Simulation summary

According to MS0, Ni2SmP2 in Fmmm (+1% biaxial strain in the (001) plane) (remark: doubtful: the run may have ended in a false, metastable or unconverged electronic or spin state) has a magnetization M of 0.15 μB per atom.
At the SevenNet-l3i5 (machine-learned potential) level, Al2In3AsSb4 in R3m (-0.5% biaxial strain in the (0001) plane) shows a ΔE vs. the undeformed cell of 0.378 meV/atom and a mean in-plane stress (negative in compression) of -0.375 GPa.